Calculations on the reaction SiH2Cl2* → SiHCl2* + H* on Si-terminated CoSi2(111) with optB88-vdW//rev-vdW-DF2 (remark: the same calculation in rev-vdW-DF2 missed its lab check; the saddle is mainly another motion than the bond's breaking) yield an activation barrier from the adsorbed reactant of 0.40 eV and an energy of the transition state relative to the gas-phase reactant of -0.04 eV. With r2SCAN, we obtain for a Hf–vacancy defect pair (Hf_In–V_O) in GaInO4Zn [P2/m] (ordered cation sublattice, In site [6 O, avg. 2.19 Å] and O site [1 Ga + 3 In, avg. 2.15 Å], net moment 1 μB (charge +2) and 0 μB (charge +1), charge +1 in a metastable configuration) (remark: one charge is never the lowest (negative U); the pair isn't bound at some charges; such barriers missed their lab check, and real ones can be far lower) a classical capture barrier from the configuration-coordinate curves (electron capture at charge +2) of 0.10 eV and a classical capture barrier from the configuration-coordinate curves (hole capture at charge +1) of 0.11 eV. With transition-state theory on rev-vdW-DF2//r2SCAN+rVV10 (no better than guessing on published processes), we obtain for the initial uptake of tricarbonyl(1,3-cyclohexadiene)ruthenium after the inhibitor trimethoxy(propyl)silane (100 Pa; a full layer wherever it stays) on clean Ru(0001) vs. methylated amorphous SiO2 as a proxy for SiOCH, with Si-CH3 and OH densities of 2.8 and 1.4 nm⁻² (precursor partial pressure 10 Pa) (remark: this method missed its lab check on sticking probabilities; first steps on ideal surfaces, not a film's selectivity; one patch of a glass that a learned potential made; the limits are for a further step that takes 1 s or no time; the slab may have a lower form; this approach missed its lab check on selectivity; uptake on Ru(0001) is rough) a lower limit of log10 of the uptake rate on Ru(0001) over that on SiOCH (150 °C) of -3.8, a lower limit of log10 of the uptake rate on Ru(0001) over that on SiOCH (250 °C) of -3.0, a lower limit of log10 of the uptake rate on Ru(0001) over that on SiOCH (350 °C) of -2.4, a upper limit of log10 of the uptake rate on Ru(0001) over that on SiOCH (150 °C) of -1.4, a upper limit of log10 of the uptake rate on Ru(0001) over that on SiOCH (250 °C) of -1.2 and a upper limit of log10 of the uptake rate on Ru(0001) over that on SiOCH (350 °C) of -1.1. Calculations on Mn on La's site in hexagonal La2O3 [P-3m1] (in its lowest form at each charge) with HSE06 (remark: not checked against measurements) yield a relaxation volume (charge +2, Fermi level at the valence band top) of 5.1 Å³ and a relaxation volume (charge +2, Fermi level at the conduction band bottom) of 6.8 Å³. With r2SCAN with half a core hole, we obtain for an O atom (neighbours Ga at 1.85 Å (which has 4 O), Zn at 2.01 Å (4 O), Zn at 2.04 Å (3 O), Zn at 2.29 Å (4 O); 3.11 Å from the defect) at an O vacancy (charge 0; the missing O was bonded to 1 In and 2 Zn; nearest metals Zn at 1.6 Å, Zn at 1.7 Å, In at 1.9 Å, Zn at 3.0 Å and Zn at 3.0 Å) in non-crystalline In–Ga–Zn oxide with [In]:[Ga]:[Zn] = 1:3:6 (broadening width 1 eV, energies corrected to reproduce the experimental peak in ZnO) (remark: not checked against measurements; a learned potential made the glass) a peak cross-section of the O K-edge absorption (1st of 2 peaks) of 1.26 Mb and a peak cross-section of the O K-edge absorption (2nd of 2 peaks) of 0.66 Mb. With r2SCAN+rVV10, we obtain for an N atom (in a molecule with no bond to the surface; bonded to H and 2 C; donating an H bond to O) of intact adsorbed pyrrole on α-cristobalite SiO2(101) surface with 4.9 single silanol groups per nm² (adsorbate coverage of 0.61 per nm²) a bond length N-H of 1.02 Å, a shortest bond length N-C of 1.36 Å, a longest bond length N-C of 1.37 Å, a hydrogen-bond length from H to its acceptor (donated to O) of 1.96 Å and a height above the adsorbate-free surface's top heavy atom of 1.5 Å. Calculations on an m-HfO2 (110) slab in vacuum (P21/c, 8 cation layers) (3 O per face in a 38 Å² surface unit cell, each replaced with 2 F) with r2SCAN+rVV10 (remark: not checked against measurements) yield a surface energy (mean of both faces, relative to the crystal and free HF and H2O at 0 K) of -0.7 J/m2, an energy relative to the bulk monoclinic (P21/c) phase and free HF and H2O at 0 K of -196.2 meV per cation, an energy change from the bare film (per O replaced by 2 F, taking up HF and giving off H2O, negative if favorable) of -2.021 eV, a magnitude of the difference between its faces' vacuum levels of 0.00 eV and a change in ionisation energy from the bare film (from the bulk band edge, mean of both faces) of 3.74 eV. Calculations on the second transition state in the aqueous cleavage of the Si-N bond of Si(CH3)2(NH2)-NHSiH3 (a cluster model of SiCN) by acid hydrolysis with H3O⁺ (3 further explicit waters, etchant at 1 mol/L, associative path; at this point: H transfer) with B3LYP-D4/C-PCM yield a Si-N distance (bond to the leaving group) of 1.813 Å and a magnitude of the imaginary frequency of 602 cm-1. With B2GP-PLYP-D3(BJ)//ωB97X-D3(BJ), we obtain for the gas-phase dissociation CF3C≡CF → CF3CC + F (parent molecule: tetrafluoropropyne) (remark: not checked against measurements) a bond dissociation energy at 0 K of 5.70 eV. With optB88-vdW//rev-vdW-DF2, we obtain for the CH3CC adsorbate on Ir(111) (remark: the same calculation in rev-vdW-DF2 missed its lab check) a formation energy (against CH4(g) and H2(g)) of 2.88 eV. With r2SCAN, we obtain for Ti at the coincidence interface of Rh(111) with Al-terminated α-Al2O3(0001) (most stable site, one solute atom per 0.75 nm², matched at 3:1 surface cells, rotated by 30°, Al2O3 strained by -2.2% and -2.2%) (remark: an idealized interface, with no sites tried inside the Al2O3; the host has moments that may be an artifact) a shortest Ti-Rh distance from the solute of 2.60 Å and a Voronoi volume of the Ti solute of 13.3 Å³. Calculations on the reaction O-H* + Ti(NMe2)4 → O-Ti(NMe2)3* + HNMe2 (Ti(NMe2)4 = tetrakis(dimethylamido)titanium) at a full inhibitor layer of bis(dimethylamino)dimethylsilane (bound by SiMe2(NMe2)2 + H* → SiC4H12N* + C2H7N; 2.0 per nm²), less one molecule per cell, on a-TiO2 (4.1 OH/nm²) (in-plane cell area 1.46 nm², pressure of the gas 10 Pa) with transition-state theory on HSE06-D3(BJ)//r2SCAN+rVV10 (remark: not checked against measurements; an unconfirmed saddle; one patch of a glass that a learned potential made; with estimated vibrations) yield a Arrhenius activation energy of the reaction from the adsorbed state (250 °C) of 0.81 eV, a log10 of the rate constant of the reaction from the adsorbed state in s⁻¹ (250 °C) of 5.3, a log10 of the reverse rate constant in s⁻¹ (250 °C) of 3.4 and a log10 of the reaction probability per collision (250 °C) of -5.3. With PBE0-D3(BJ)//ωB97X-D3(BJ), we obtain for the gas-phase dissociative electron attachment e⁻ + TiO(OH)2 → TiO(OH) + OH⁻ (remark: not checked against measurements) a thermochemical threshold energy at 0 K of 3.56 eV. Calculations on gaseous SiHFBr (name: bromofluorosilyl radical) with ωB97M-V//ωB97X-D3(BJ) yield a root-mean-square radius of the orbital emptied by vertical ionization of 1.7 Å. Calculations on Al3Sc-on-Al3Sc(111) thermal ALD (Al/Sc-terminated starting surface, ScBr3 pulse, then Al(CH3)3 pulse, then H2 pulse) (doses: 10 Pa for 2 s then 100 Pa for 10 s then 100 Pa for 10 s, with 5 s purges) with a mean-field microkinetic model on RPBE//rev-vdW-DF2 (worse than guessing on published processes) (remark: this model missed its lab check; saturation is unsure, as dense layers rebuild the surface; self-limited growth, with solid C favoured) yield a net Al growth per cycle (400 °C) of 0.92 atoms/nm² and a net Sc growth per cycle (400 °C) of 0.32 atoms/nm². With HSE06, we obtain for a Fe-on-Ga substitution in wurtzite GaN (charge -1, spin 2, about Cs symmetry, nucleus: Fe with 4 N at 2.03 to 2.06 Å, part of the defect and with the most spin) a net spin on the atom (in its Voronoi cell) of 3.642 electrons, a net s spin on the atom (in its PAW sphere) of 0.022 electrons, a net p spin on the atom (in its PAW sphere) of 0.065 electrons and a net d spin on the atom (in its PAW sphere) of 3.444 electrons. With r2SCAN+rVV10, we obtain for perovskite BaTiO3 with 3 Ba replaced by Ca in a supercell of 8 formula units (one SQS supercell at zero stress, Pmm2 symmetry, a_pc ≤ b_pc ≤ c_pc) (remark: not checked against measurements; the perovskite cell's tilts and polarity may come from its cation order; the cell is polar, so this may be a frozen ferroelectric's response; includes local shifts around the defects) an ionic polarization from formal charges of 32.5 μC/cm². Calculations on orthorhombic Pca2_1 ZrO2 doped with Si on 3.12% of the cation sites, with uncompensated vacancies on 1.56% of the O sites (mechanically free, single SQS configuration Zr31SiO63, uniform polarization flip, spacer layers turn polar and polar layers turn into spacers) with r2SCAN (remark: not checked against measurements) yield a switching barrier of 33.8 meV per formula unit, an energy of the reversed state relative to the start, with the dopants left in place of 26.1 meV per formula unit and a spontaneous polarization (half the charge switched along c) of 46.1 μC/cm². With r2SCAN+rVV10, we obtain for the reaction Ga-O + H2O → Ga-OH + H-O of one molecule with one Ga-O bond in amorphous Ga2O3 (at one 1.79 Å bond picked for a low product, with the attacked Ga bonded to 4 O, and the leaving O to 2 Ga at an angle of 103° to the bond) (remark: a learned potential made the glass; other bonds change too) a zero-point correction to the energy of the molecule beside the bond before it reacts (relative to the free gas and the empty glass) of 0.08 eV. With HSE06, we obtain for interstitial O near the interface of amorphous HfO2 on amorphous InGaZnO4 (0.5 Å into the amorphous HfO2 from interface 1, bonded to 1 O + 1 Zn at charge +2, bonded to 1 Hf + 1 In + 1 Zn at charge -2) (remark: one site in one model; its depth differs with its charge; this method missed its lab check) an isotropic O-17 hyperfine coupling of the atom with the most spin (charge state -1) of -57.0 MHz. Calculations on the O + Ar system (two neutral atoms in free space) (lowest-energy electronic state found) with scalar-relativistic r2SCAN yield a highest occupied orbital energy (2.4 Å apart) of -7.59 eV, a highest occupied orbital energy (2.6 Å apart) of -7.72 eV and a highest occupied orbital energy (2.8 Å apart) of -7.80 eV. With optB88-vdW//rev-vdW-DF2, we obtain for the C2H6 adsorbate on Ru(10-11) (remark: the same calculation in rev-vdW-DF2 missed its lab check) an adsorption energy (negative if bound) of -0.40 eV and a formation energy (against CH4(g) and H2(g)) of 0.32 eV. With PBEsol ΔSCF on r2SCAN geometries, we obtain for an In–Li defect pair (In_Si–Li_i) in diamond cubic Si (charge 0, atom: In with 4 Si at 2.46 to 2.57 Å and 1 Li at 2.50 Å, part of the defect) (remark: such values missed their lab check, which had only other elements; one k-point can split like atoms by about 0.3 eV) a core-level In 3d binding-energy shift (relative to In on Si's site at charge -1) of 0.53 eV. Calculations on HfO2:(Sc,Nb) in the polar Pca2₁ phase, on 3.12% and 3.12% of cation sites respectively (zero stress, single Hf30ScNbO64 SQS, single domain, axis 1 ∥ long axis, axis 3 ∥ P (fluorite reference)) with HSE06 (remark: not checked against measurements) yield a piezoelectric constant d33 of -1.6 pm/V, a piezoelectric constant d31 of -4.5 pm/V, a piezoelectric constant d32 of -1.5 pm/V, a piezoelectric constant d15 of -3.8 pm/V, a piezoelectric constant d24 of 5.7 pm/V and a piezoelectric constant d33,f of a clamped film (along c) of -3.17 pm/V. With r2SCAN+rVV10, we obtain for a ferroelectric Pca2_1 Hf0.5Zr0.5O2(001) film sandwiched between W(110) electrodes under short-circuit conditions (8 cation planes thick, ordered alloy, bcc W strained to fit the film, abrupt single-domain model, polarization counted from cubic fluorite, with 1/2 O added for each outermost cation at its top interface, polarized toward the top interface, planes counted from the interface that the polarization points away from) (remark: not checked against measurements) a density of states at the Fermi level in cation plane 7 of 0.0046 per eV per cation and a density of states at the Fermi level in cation plane 8 of 0.090 per eV per cation. Calculations on a surface Al vacancy on Al-terminated Al4Ca(112) (I4/mmm phase) (ideal bulk truncation, energetically most favorable termination) with RPBE + transition-state theory with r2SCAN vibrations (remark: the same calculation in r2SCAN missed its lab check on pure metals' adatoms; a lower path may exist) yield a log10 of the defect's own diffusion coefficient in cm²/s at 300 °C (across [-110]) of -8.9, a log10 of the surface mass-transport diffusivity δD in cm³/s at 100 °C (across [-110], stoichiometric crystal) of -31.3, a log10 of the surface mass-transport diffusivity δD in cm³/s at 300 °C (across [-110], stoichiometric crystal) of -22.9 and a log10 of the surface mass-transport diffusivity δD in cm³/s at 400 °C (across [-110], stoichiometric crystal) of -20.6. With r2SCAN-D4/SMD//B3LYP-D4, we obtain for the aqueous cleavage of the Si-O bond of Si(CH3)(OH)2-OSiH3 (a cluster model of a low-k organosilicate) by water (helped by NH4⁺) (3 further explicit waters, etchant at 1 mol/L, associative path) (remark: this method missed its lab check) a Gibbs energy barrier at 25 °C (largest rise from the reactants or any minimum reached first) of 94.2 kJ/mol and a log10 of the Eyring rate per bond in s⁻¹ (25 °C, 1 mol/L of etchant) of -3.7. With r2SCAN+rVV10, we obtain for a ferroelectric Pca2_1 Hf0.5Zr0.5O2(111) film sandwiched between Ru(0001) electrodes under short-circuit conditions (6 cation planes thick, ordered alloy, hcp Ru strained to fit the film, abrupt single-domain model, polarization counted from cubic fluorite, with 1 O added for each outermost cation at its top interface, polarized away from the top interface, planes counted from the interface that the polarization points away from) (remark: not checked against measurements) a density of states at the Fermi level in cation plane 1 of 0.0065 per eV per cation, a density of states at the Fermi level in cation plane 2 of 0.00034 per eV per cation, a density of states at the Fermi level in cation plane 3 of 2.7e-05 per eV per cation, a density of states at the Fermi level in cation plane 4 of 0.00026 per eV per cation, a density of states at the Fermi level in cation plane 5 of 0.0049 per eV per cation and a density of states at the Fermi level in cation plane 6 of 0.10 per eV per cation. With optB88-vdW//rev-vdW-DF2, we obtain for SiBr2I2(ads) → SiBrI2(ads) + Br(ads) on TiSi(210) (Si termination, b < c < a setting) (remark: not checked against measurements; an adsorbate has partly split) a reaction energy (each species adsorbed separately) of -0.93 eV. Calculations on gaseous Sc(NH2)3 (name: triamidoscandium) with ωB97M-V without VV10//ωB97X-D3(BJ) yield a dipole moment of 0.00 D. Calculations on a surface Zr atom (bonded to 7 O, and to O of the adsorbate; 1.5 Å below the adsorbate-free surface's top heavy atom) beside reacted H2O2 (split into HO2 (on Zr) and H (on O)) on bare monoclinic ZrO2(-111) (coverage 0.75 per nm²) with r2SCAN on r2SCAN+rVV10 geometries (remark: other products may be lower) yield a Bader charge of Zr (ground state) of 2.66 e and a Bader charge of Zr (with the core hole, counting its charge) of 2.70 e. With ωB97M-V without VV10//ωB97X-D3(BJ), we obtain for gaseous MoCp(NH2)2 (name: diamido(cyclopentadienyl)molybdenum) (remark: not checked against measurements; a ground state's spin is unsure) a mean static electronic polarizability of 17.1 Å³.